First-principles data

formula & case & theory & remark & result \\
\hline
hydroxylated α-cristobalite SiO2(101) (single silanols, 4.9 OH/nm²) & band of the symmetric Si-Cl stretch of Cl bonded to Si (mixed with the motion of the slab's own bonds; skeletal bend at Si bonded to three Cl and O; one mode per cell) at the reacting site after the step O-H* + Si(nPr)Cl3 → O-SiCl3* + C3H8, 1.6 nm² surface cell & rev-vdW-DF2 & the product may have lower forms & mean length of the stretching bonds 2.039 Å \\
clean Si(111)-2×2 with adatoms & band of the Si-Si stretch of SiH2 bonded to two Si (mixed with the Si-Si stretch of SiH3 bonded to Si; motion of the slab's own bonds; one mode per cell) at the reacting site after the step Si2H6(g) → Si2H5* + H* (at an adatom and the nearest rest atom (bare Si and bare Si)), 1.5 nm² cell & r²SCAN+rVV10 & the product may have lower forms & mean length of the stretching bonds 2.348 Å; Cartesian force constant between the bond's two atoms (along the bond) 8.4 eV/Å²; share of the named motion in the band 45 % \\